Calculated properties

1. layered LiNbO<sub>2</sub>, -2% uniaxial strain parallel to [11-20]: evGW@r2SCAN theoretical band gap 2.61 eV
2. rock-salt CsBr [Fm-3m]: HSE06@PBE theoretical band gap 5.56 eV [observed: CsBr (CsCl type, Pm-3m): band gap = 7.3 eV (mostly low-temperature values)]
3. Re<sub>3</sub>SnGe<sub>2</sub> [P6/mmm]: LDA (VWN) theoretical band gap 0.00 eV
4. Nb<sub>3</sub>Cr [Immm]: hybrid DFT (HSE06) theoretical band gap 0.00 eV
5. MoSe<sub>3</sub> [Im-3]: hybrid DFT (HSE06) theoretical band gap 0.00 eV
6. Cr<sub>2</sub>CSn [P6<sub>3</sub>/mmc], using the V<sub>2</sub>CSn cell parameters: DFT (r2SCAN) theoretical band gap 0.00 eV
7. LiCaRuGa3 [R3m], -0.75% biaxial strain in the (0001) plane: hybrid DFT (HSE06) theoretical band gap 0.00 eV
8. Na<sub>2</sub>In<sub>3</sub>BrCl<sub>4</sub> [C2/m]: mBEEF theoretical band gap 2.43 eV
9. ZrTi3Cu4 [P4mm]: DFT (PBEsol) theoretical band gap 0.00 eV
10. Pd<sub>5</sub>Cd [P4/mmm]: hybrid DFT (HSE06) theoretical band gap 0.00 eV
11. BeLiVO<sub>4</sub> [I-4], +2.25% biaxial strain parallel to (100): DFT (LDA) theoretical band gap 3.44 eV
12. MgCu2Ga [P4/mmm], +3.6% shear strain between [100] and [001]: HISS theoretical band gap 0.00 eV
13. NbVW [P-3m1]: BEEF-vdW theoretical band gap 0.00 eV
14. ZrTiCo2Cu2In2 [P-4m2], -0.8% biaxial strain in the (110) plane: hybrid DFT (HSE06) theoretical band gap 0.00 eV
15. Sc<sub>3</sub>AlO [Pm-3m]: LAK theoretical band gap 0.00 eV
16. Co<sub>5</sub>Li [P4/mmm]: HSEsol theoretical band gap 0.00 eV
17. SrMg3Ga [Cmcm]: HSE12s theoretical band gap 0.00 eV
18. Zr2PdIn [P4/mmm]: N12 theoretical band gap 0.00 eV
19. TaW<sub>2</sub>Ru [F-43m]: HSEsol theoretical band gap 0.00 eV
20. YScIn<sub>2</sub>N<sub>4</sub> [C2/m], +1.2% biaxial strain parallel to (001): hybrid DFT (HSE06) theoretical band gap 2.77 eV
21. La2Se2HF [P-6m2]: DFT (LDA) theoretical band gap 1.66 eV
22. SrAg<sub>2</sub>PbS<sub>4</sub> [I-42m], +1.5% uniaxial strain parallel to [100]: hybrid DFT (HSE06) theoretical band gap 0.00 eV
23. Cr<sub>5</sub>S<sub>4</sub> [I4/m], using the V<sub>5</sub>S<sub>4</sub> cell parameters: DFT (r2SCAN) (remark: doubtful) theoretical band gap 0.00 eV
24. SnZnS2 [C2]: hybrid DFT (HSE06) theoretical band gap 1.03 eV